DFT results

| compound | system | functional | remark | result |
|---|---|---|---|---|
| clean TiN(100) | reaction Hf(NMe2)4 → C8H23HfN4* + H* (by C-H scission, on the surface's metal atoms; Hf(NMe2)4 = tetrakis(dimethylamido)hafnium) at a full inhibitor layer of butanethiol (bound by BuSH → C4H9S* + ½ H2; 5.6 per nm²), 1.78 nm² cell, gas at 10 Pa | transition-state theory on rev-vdW-DF2//r2SCAN+rVV10 | not checked against measurements; from a constrained structure, not a true saddle; the inhibitors move aside, over an unknown barrier; the reference layer relaxed to a lower form; with estimated vibrations | log10 of the reaction probability per collision (250 °C) -61.9 |
| gas-phase reaction C6H5NH2 + cyclo[OSiH2OSiH2OSiH2OSiH2] → C6H5NHSiH2OSiH2OSiH2OSiH2OH | second reactant: a molecular model of a siloxane ring of four Si; surface modeled: silica | transition-state theory with Eckart tunneling on ωB97M-V//ωB97X-D3(BJ) | not checked against measurements | log10 of the reaction probability per collision (100 °C, high-pressure limit) -23.8; log10 of the reaction probability per collision (200 °C, high-pressure limit) -20.2; log10 of the reaction probability per collision (300 °C, high-pressure limit) -17.8; log10 of the reaction probability per collision (400 °C, high-pressure limit) -16.1 |
| gas-phase insertion pathway from PtCl2(CO)2 + SiF2 to Pt(SiClF2)Cl(CO)2 | - | transition-state theory with Eckart tunneling on ωB97M-V//ωB97X-D3(BJ) | this method missed its lab check on rates; a lower saddle may exist; overstated, as the saddle lies below the reactants; may be far slower at low pressure | log10 of the reaction probability per collision (100 °C, high-pressure limit) -4.7; log10 of the reaction probability per collision (200 °C, high-pressure limit) -4.8; log10 of the reaction probability per collision (300 °C, high-pressure limit) -4.9; log10 of the reaction probability per collision (400 °C, high-pressure limit) -4.9 |
| amorphous HfO2 film surface with an areal OH density of 6.7/nm² | reaction C5H7O2* + H2 → Hacac + H* at a full inhibitor layer of acetylacetone (enol) (bound by Hacac + OH* → C5H7O2* + H2O; 3.3 per nm²), 1.19 nm² cell, gas at 10 Pa | transition-state theory on ωB97M-V//r2SCAN+rVV10 | r2SCAN+rVV10 missed its lab check on layers' densities and losses; a lower path may exist; no saddle was found; one patch of a glass that a learned potential made | log10 of the reaction probability per collision (250 °C) -22.1 |
| gas-phase reaction CH3CH2SH + cyclo[OSiH2OSiH2] → CH3CH2SSiH2OSiH2OH | second reactant: a molecular model of a siloxane ring of two Si; surface modeled: silica | transition-state theory with Eckart tunneling on ωB97M-V//ωB97X-D3(BJ) | not checked against measurements | log10 of the reaction probability per collision (100 °C, high-pressure limit) -16.7; log10 of the reaction probability per collision (200 °C, high-pressure limit) -14.3; log10 of the reaction probability per collision (300 °C, high-pressure limit) -12.8; log10 of the reaction probability per collision (400 °C, high-pressure limit) -11.6 |
| gas-phase formation of SiCl3OOH and H2 from SiHCl3 and H2O2 by protonolysis | - | transition-state theory with Eckart tunneling on ωB97M-V//ωB97X-D3(BJ) | this method missed its lab check on rates | log10 of the reaction probability per collision (100 °C, high-pressure limit) -23.9; log10 of the reaction probability per collision (200 °C, high-pressure limit) -20.1; log10 of the reaction probability per collision (300 °C, high-pressure limit) -17.5; log10 of the reaction probability per collision (400 °C, high-pressure limit) -15.6 |
| ligand redistribution WF6(g) + SiH(CH3)3(g) → WHF5(g) + SiF(CH3)3(g) | - | transition-state theory with Eckart tunneling on ωB97M-V//ωB97X-D3(BJ) | not checked against measurements; part of the path wasn't followed, so the barrier may be higher | log10 of the reaction probability per collision (100 °C, high-pressure limit) -16.2; log10 of the reaction probability per collision (200 °C, high-pressure limit) -13.8; log10 of the reaction probability per collision (300 °C, high-pressure limit) -12.3; log10 of the reaction probability per collision (400 °C, high-pressure limit) -11.2 |
| ligand redistribution AlH(CH3)2(g) + SiCl4(g) → AlH(CH3)Cl(g) + SiCl3CH3(g) | - | transition-state theory with Eckart tunneling on ωB97M-V//ωB97X-D3(BJ) | not checked against measurements | log10 of the reaction probability per collision (100 °C, high-pressure limit) -17.3; log10 of the reaction probability per collision (200 °C, high-pressure limit) -14.9; log10 of the reaction probability per collision (300 °C, high-pressure limit) -13.3; log10 of the reaction probability per collision (400 °C, high-pressure limit) -12.2 |
| gas-phase reaction HfCpCl3 + Si(OCH3)(OSiH3)3 → Hf(OSi(OSiH3)3)CpCl2 + CH3Cl | second reactant: a molecular model of a methoxy group; surface modeled: silica | transition-state theory with Eckart tunneling on ωB97M-V//ωB97X-D3(BJ) | not checked against measurements | log10 of the reaction probability per collision (100 °C, high-pressure limit) -33.4; log10 of the reaction probability per collision (200 °C, high-pressure limit) -28.1; log10 of the reaction probability per collision (300 °C, high-pressure limit) -24.6; log10 of the reaction probability per collision (400 °C, high-pressure limit) -22.1 |
| the gas-phase ligand exchange SnCl4 + Si2H6 → SnHCl3 + SiH3SiH2Cl | - | transition-state theory with Eckart tunneling on ωB97M-V//ωB97X-D3(BJ) | not checked against measurements | log10 of the reaction probability per collision (100 °C, high-pressure limit) -22.6; log10 of the reaction probability per collision (200 °C, high-pressure limit) -18.8; log10 of the reaction probability per collision (300 °C, high-pressure limit) -16.3; log10 of the reaction probability per collision (400 °C, high-pressure limit) -14.5 |
| AlN(0001) with a mixed 3:1 NH2:NH3 termination, one group on every top Al atom | reaction N-H* + MoO2Cl2 → N-MoO2Cl* + HCl, 1.00 nm² cell, gas at 10 Pa | transition-state theory on HSE06-D3(BJ)//r2SCAN+rVV10 | r2SCAN+rVV10 missed its lab check on sticking probabilities; a higher saddle may lie on the way; a lower path may exist; other bonds change too; the polar slab has an unscreened field; the saddle may be that of another motion | log10 of the reaction probability per collision (250 °C) -3.8 |
| clean molybdenum (110) surface | reaction C2H5S* + H2 → EtSH + H* at a full inhibitor layer of ethanethiol (bound by EtSH → C2H5S* + ½ H2; 5.9 per nm²), 1.54 nm² cell, gas at 10 Pa | transition-state theory on r2SCAN+rVV10 | this method missed its lab check on layers' densities and losses; a higher saddle may lie on the way; an unconfirmed saddle; with estimated vibrations | log10 of the reaction probability per collision (250 °C) -12.8 |
| clean C54-TiSi2(001) | reaction MoF6 → MoF5* + F* (with further changes of bonds), 1.57 nm² cell, gas at 10 Pa | transition-state theory on rev-vdW-DF2//r2SCAN+rVV10 | this method missed its lab check on sticking probabilities; a lower, reacted state exists; an upper limit; no saddle was found; the slab has a lower form | log10 of the reaction probability per collision (250 °C) 0.0 |
| addition reaction MoO2Br2 + SiH4 → MoH(O)(SiH3O)Br2 in the gas phase | - | transition-state theory with Eckart tunneling on ωB97M-V//ωB97X-D3(BJ) | not checked against measurements; may be far slower at low pressure | log10 of the reaction probability per collision (100 °C, high-pressure limit) -16.6; log10 of the reaction probability per collision (200 °C, high-pressure limit) -13.9; log10 of the reaction probability per collision (300 °C, high-pressure limit) -12.2; log10 of the reaction probability per collision (400 °C, high-pressure limit) -11.0 |
| Si(100) (2×1) reconstructed surface with every dimer atom capped by one H | reaction Mo(C6H6)2 → Mo(C6H6)* + C6H6, 1.18 nm² cell, gas at 10 Pa | transition-state theory on r2SCAN+rVV10 | this method missed its lab check on sticking probabilities; a lower path may exist; a structure isn't fully relaxed; other bonds change too; the saddle covers only part of the step | log10 of the reaction probability per collision (250 °C) -14.1 |
| gas-phase reaction CH3C(O)OH + cyclo[OSiH2OSiH2OSiH2] → CH3C(O)OSiH2OSiH2OSiH2OH | second reactant: a molecular model of a siloxane ring of three Si; surface modeled: silica | transition-state theory with Eckart tunneling on ωB97M-V//ωB97X-D3(BJ) | not checked against measurements | log10 of the reaction probability per collision (100 °C, high-pressure limit) -13.1; log10 of the reaction probability per collision (200 °C, high-pressure limit) -11.6; log10 of the reaction probability per collision (300 °C, high-pressure limit) -10.5; log10 of the reaction probability per collision (400 °C, high-pressure limit) -9.7 |
| gas-phase reaction HfI4 + Si(NH2)3 → HfI3 + SiI(NH2)3 | second reactant: a molecular model of a K centre, which is a threefold Si with an unpaired electron; surface modeled: silicon nitride | transition-state theory with Eckart tunneling on ωB97M-V//ωB97X-D3(BJ) | not checked against measurements; in ωB97M-V at 300 °C it's limited by collisions, so only an upper bound; the pair has a much lower bound form, so the molecule may stay on the site instead; another of the model's groups binds in the highest saddle, which may lie too low; overstated, as the saddle lies below the reactants; the pair may be trapped as a complex; strong spin-orbit coupling is left out | log10 of the reaction probability per collision (100 °C, high-pressure limit) 0.0; log10 of the reaction probability per collision (200 °C, high-pressure limit) 0.0; log10 of the reaction probability per collision (300 °C, high-pressure limit) 0.0; log10 of the reaction probability per collision (400 °C, high-pressure limit) -0.1 |
| gas-phase abstraction Ru(CH2CHCHCH2)(PhEt) + Cl → Ru(cyclo[C(CHCH3)CHCHCHCHCH])(CH2CHCHCH2) + HCl | PhEt: ethylbenzene | transition-state theory with Eckart tunneling on ωB97M-V//ωB97X-D3(BJ) | not checked against measurements; in ωB97M-V at 300 °C it's limited by collisions, so only an upper bound; overstated, as the saddle lies below the reactants; the pair may be trapped as a complex | log10 of the reaction probability per collision (100 °C, high-pressure limit) 0.0; log10 of the reaction probability per collision (200 °C, high-pressure limit) 0.0; log10 of the reaction probability per collision (300 °C, high-pressure limit) 0.0; log10 of the reaction probability per collision (400 °C, high-pressure limit) 0.0 |
| amorphous Al2O3 film surface with an areal OH density of 7.2/nm² | reaction [C2H5O]* + Mo(NtBu)2(NMe2)2 → NMe2* + [C2H5O]Mo(NtBu)2(NMe2) (Mo(NtBu)2(NMe2)2 = bis(tert-butylimido)bis(dimethylamido)molybdenum) at a full inhibitor layer of ethanol (bound by EtOH + OH* → C2H5O* + H2O; 5.4 per nm²), 1.11 nm² cell, gas at 10 Pa | transition-state theory on optB88-vdW//r2SCAN+rVV10 | not checked against measurements; from a constrained structure, not a true saddle; one patch of a glass that a learned potential made; the constraint may raise the top; the products lie above the transition state; the slab has a lower form; with estimated vibrations | log10 of the reaction probability per collision (250 °C) -17.4 |
| gas-phase reaction Si(OCH3)3(CH2CH2CH3) + cyclo[OSiH2OSiH2] → Si(OCH3)2(CH2CH2CH3)(OSiH2OSiH2OCH3) | second reactant: a molecular model of a siloxane ring of two Si; surface modeled: silica | transition-state theory with Eckart tunneling on ωB97M-V//ωB97X-D3(BJ) | not checked against measurements; overstated, as the saddle lies below the reactants | log10 of the reaction probability per collision (100 °C, high-pressure limit) -6.6; log10 of the reaction probability per collision (200 °C, high-pressure limit) -6.6; log10 of the reaction probability per collision (300 °C, high-pressure limit) -6.7; log10 of the reaction probability per collision (400 °C, high-pressure limit) -6.7 |
| clean tungsten (110) surface | reaction Hf(NMe2)4 → C8H23HfN4* + H* (by C-H scission; Hf(NMe2)4 = tetrakis(dimethylamido)hafnium) at a full inhibitor layer of CF3COOH (bound by CF3COOH → C2OF3* + O* + ½ H2; 3.4 per nm²), 1.48 nm² cell, gas at 10 Pa | transition-state theory on r2SCAN+rVV10 | not checked against measurements; from a constrained structure, not a true saddle; with estimated vibrations | log10 of the reaction probability per collision (250 °C) 0.0 |
| ligand redistribution Rh(CH2CHCH2)3(g) + SiCl4(g) → Rh(CH2CHCH2)2Cl(g) + SiCl3CH2CHCH2(g) | - | transition-state theory with Eckart tunneling on ωB97M-V//ωB97X-D3(BJ) | not checked against measurements; part of the path wasn't followed, so the barrier may be higher | log10 of the reaction probability per collision (100 °C, high-pressure limit) -21.2; log10 of the reaction probability per collision (200 °C, high-pressure limit) -18.0; log10 of the reaction probability per collision (300 °C, high-pressure limit) -15.9; log10 of the reaction probability per collision (400 °C, high-pressure limit) -14.5 |
| amorphous SiO2 film surface with an areal OH density of 4.1/nm² | reaction [C5H13O2Si]* + Ru(PhEt)(Et-chd) → [C5H13O2Si]Ru(PhEt)* + Et-chd (Ru(PhEt)(Et-chd) = (1-ethyl-1,4-cyclohexadiene)(ethylbenzene)ruthenium) at a full inhibitor layer of trimethoxy(propyl)silane (bound by Si(nPr)(OMe)3 + H* → SiC5H13O2* + CH4O; 2.8 per nm²), 1.45 nm² cell, gas at 10 Pa | transition-state theory on rev-vdW-DF2//r2SCAN+rVV10 | not checked against measurements; from a constrained structure, not a true saddle; one patch of a glass that a learned potential made; the constraint may raise the top; the slab has a lower form; the true top may be higher; with estimated vibrations | log10 of the reaction probability per collision (250 °C) -31.4 |
| gas-phase reaction MoOF4 + cyclo[CH2SiH2CH2SiH2] → MoO(CH2SiH2CH2SiH2F)F3 | second reactant: a molecular model of a carbosilane ring of two Si; surface modeled: a low-k organosilicate | transition-state theory with Eckart tunneling on ωB97M-V//ωB97X-D3(BJ) (ωB97X-V for some structures) | not checked against measurements | log10 of the reaction probability per collision (100 °C, high-pressure limit) -17.3; log10 of the reaction probability per collision (200 °C, high-pressure limit) -14.7; log10 of the reaction probability per collision (300 °C, high-pressure limit) -13.0; log10 of the reaction probability per collision (400 °C, high-pressure limit) -11.8 |